Simulation summary

formula; space group; theory; calculated band gap [eV]
LiTeO₃F; C2/m; r2SCAN+D3(BJ); 2.9